Computed values

Within r2SCAN+rVV10, orthorhombic CaGa2Te4 in Cccm is found to have an atomic volume of 31 Å3/atom.
Within r2SCAN+rVV10, Cd4Te3Se in Pmm2 is found to have an atomic volume of 33 Å3/atom.
Within band alignment in G0W0 (on r2SCAN's bands), a (111)-oriented surface of cubic AcH3 (actinium trihydride) in Fm-3m (atoms: as cut, against: InP) is found to have a G0W0 ionization potential of 4.69 eV, a G0W0 electron affinity of 2.87 eV, an E_CBM − E_CBM(InP) at the G₀W₀ level of 1.66 eV, a hole barrier height Φh from InP (G0W0) of -1.29 eV and a limiting band-offset barrier for carriers from InP (G₀W₀) of -1.29 eV.
rhombohedral Fe3CoGa (01-18) in R-3m was studied in r2SCAN+rVV10, where its E_surf equals 2.5 J/m2.
Within the study of adsorption in HSE06 (starting from r2SCAN's structures), orthorhombic Sr2BeP2 (130) in Cmc21 is found to have an energy of oxygen adsorption with the Heyd–Scuseria–Ernzerhof (HSE06) functional of -0.67 eV, an energy of sulfur adsorption with the Heyd–Scuseria–Ernzerhof (HSE06) functional of -1.21 eV and a HSE06 adsorption energy of O relative to that of S of 0.54 eV.
Interstitial Pd in BiSbTe3 in P2/m was studied in the study of a defect (r2SCAN+rVV10, against HSE06's band edges), where its mid-gap defect formation energy in the most favourable chemical-potential limit equals 1.07 eV and its interstitial E_f at EF = Eg/2 (elemental chemical potential) equals 0.21 eV.
The (11-3) surface of NaLa2RuO6 in P21/c was studied in DFT-r2SCAN, where its E_surf equals 1.0 J/m2.
monoclinic Cd2Ga2Se5 in P21 was studied in DFT-HSE06, where its theoretical E_gap equals 2.2 eV.
Within DFT-r2SCAN, monoclinic Mg17Al11Pb (110) in Cm is found to have a r2SCAN molecular adsorption energy of NH3 of -0.91 eV.
orthorhombic HfIrCu (101) in Cmcm was studied in DFT-r2SCAN, where its electron work function equals 4.3 eV.
Within r2SCAN+rVV10, orthorhombic LuPdGa2 in Cmcm is found to have an elongation of the Wulff polyhedron of 1.03, a Wulff shape flatness of 1.05, a largest {hkl} Wulff area fraction of 31 %, a weighted surface energy of the Wulff shape of 1.661 J/m2, a formation energy E_f of 5 nm NPs of -0.606 eV atom⁻¹ and a sphericity Ψ of the equilibrium particle shape of 0.96.
Within DFT-r2SCAN, K2NaGaP2 in Ibam is found to have a ρ_calc of 2.54 g/cm³, an E_hull (compound itself excluded from the hull) of -41 meV atom⁻¹ and a cohesive energy of 2.67 eV atom⁻¹. Experimentally, it has a density of 2.521 g/cm³ (orthorhombic, X-ray density).
Within DFT-r2SCAN, orthorhombic Sr3Nb2O7 in Cmcm is found to have a shear modulus G of 72 GPa and a Young modulus of 187 GPa.
Within r2SCAN+U, monoclinic W10O29 in P2/m is found to have a formation energy from the elements of -2.2 eV atom⁻¹. In the lab, W10O29 (P2/m) shows a formation enthalpy of -16200 kJ/mol for W20O58 (monoclinic).
Within the study of a defect (r2SCAN, along one configuration coordinate), Rb on Sr's site in Sr12Al14O33 in I-4 is found to have a FWHM of the defect emission band at 300 K of 0.67 eV and a defect Huang-Rhys factor S of 33.0.
monoclinic RuSi15B8P8 (110) in C2 was studied in DFT-r2SCAN (remark: may be polar), where its E_surf equals 1.7 J/m2.
Within DFT-HSE06, MgCdSe2 in P-4m2 is found to have a theoretical E_gap of 2.4 eV.
orthorhombic Mn2Zn5Ga (201) in Pbam was studied in DFT-r2SCAN, where its r2SCAN molecular adsorption energy of H2O equals -0.37 eV.
Within DFT-r2SCAN, cubic YB12 (yttrium dodecaboride) in Fm-3m (remark: with most of the surface rearranged) is found to have an elongation of the Wulff polyhedron of 1, a Wulff shape flatness of 1, a weighted surface energy of the Wulff shape of 2.72 J/m2, a formation energy E_f of 5 nm NPs of -0.094 eV atom⁻¹, a sphericity Ψ of the equilibrium particle shape of 0.96 and a relative area of the {100} form in the equilibrium morphology of 20.5 %.
trigonal InSiTe3 in P-31m was studied in r2SCAN+rVV10, where its formation energy from the elements equals -0.3 eV atom⁻¹.
C11b niobium disilicide was studied in DFT-r2SCAN, where its theoretical E_gap equals 0.0 eV. Experiment gives NbSi2 (P6222) a band gap of 0 eV (a metal, no gap).
orthorhombic Nb3B4 in Immm was studied in DFT-r2SCAN, where its ρ_calc equals 7.30 g/cm³, its E_hull (compound itself excluded from the hull) equals -6 meV atom⁻¹, its cohesive energy equals 7.11 eV atom⁻¹ and its electronic density of states at the Fermi level N(EF) equals 0.28 per eV per atom. In experiments on it, the density is 7.3 g/cm³.
cubic Y4IrIn in F-43m was studied in DFT-r2SCAN, where its theoretical E_gap equals 0.0 eV.
monoclinic LaCuTeS in P21/c was studied in DFT-r2SCAN, where its formation energy from the elements equals -1.5 eV atom⁻¹.